DFT results

Compound	Space group	Case	Theory	Remark	Electron effective mass [m_e]	experimental value
MgCdSn2O6	R3	at 16 GPa	PBE	-	0.25	-
InGaO3	R-3	-	LDA	-	0.18	-
trigonal Zn6SeTe5	P3m1, trigonal	uniaxially strained by +2% along [1-100]	vdW-DF-cx	-	0.12	-
orthorhombic Hf2ZrSiO8	C222, orthorhombic	-	r2SCAN	-	0.82	-
Y2TaNbO8	P2	-	RPBE	-	3.53	-
monoclinic Pb5CdTe6	C2/m, monoclinic	-	LAK	-	0.18	-
trigonal InGaAlP3	P3m1, trigonal	-	PBEsol+D3(BJ)	-	0.12	-
monoclinic Cd10SSe9	Cm, monoclinic	applied [010]–[100] shear of +3%	optB88-vdW	-	0.06	-
trigonal CaZn2P2	P-3m1, trigonal	(0001) biaxial strain, ε = -2%	PBEsol+D3(BJ)	doubtful	0.34	-
SnWO5	I4mm	-	r2SCAN	-	1.30	-
cubic ScPb2BiO6	Fm-3m, cubic	at the lattice parameters of ScPb2TaO6	r2SCAN	-	0.39	-
monoclinic Sb4GaVO10	Cm, monoclinic	(001) biaxial strain, ε = -2.4%	LDA	doubtful	3.33	-
tetragonal Sr2ZrSnO6	P4/m, tetragonal	-	vdW-DF-C09	-	0.43	-
monoclinic SnGeSi2O8	C2, monoclinic	(001) plane strained biaxially by +3.6%, remaining dimensions unchanged	PBEsol	-	0.63	-
beta-Si3N4	P6_3/m, hexagonal	uniaxially strained by -1% along [1-100]	GFN1-xTB (tight binding)	-	1.26	Si3N4 (amorphous): electron mass = 0.5 m_e (film, approximate value)
monoclinic PbCd5S2Se4	Cm, monoclinic	-	PBEsol	-	0.20	-
InAsAlN3	P21	-	PBE	doubtful	0.59	-
hexagonal WMo3S8	P-6m2, hexagonal	uniaxially strained by +0.75% along [11-20]	r2SCAN	doubtful	0.59	-
monoclinic Zn2GaAl3O8	Cm, monoclinic	uniaxial strain ∥ [001]: -3%, transverse dimensions constant	PBE	-	0.31	-
orthorhombic BaSrZr2O6	Cmcm, orthorhombic	(001) biaxial strain, ε = -0.8%	mBJ	-	0.68	-
orthorhombic HfMoO5	Pmn2_1, orthorhombic	under 2 GPa pressure	PBEsol	-	1.00	-
monoclinic Mg2Cd3HgTe6	Cm, monoclinic	(100) biaxial strain, ε = +3%	r2SCAN+D3(BJ)	-	0.11	-
hexagonal Sc2O2S	P6_3/mmc, hexagonal	-	revPBE	-	0.81	-
cubic KTaO3	-	(001) biaxial strain, ε = -3%	r2SCAN	-	0.40	unstrained KTaO3 (perovskite, Pm-3m): electron mass = 0.8 m_e (density-of-states, Seebeck coefficient)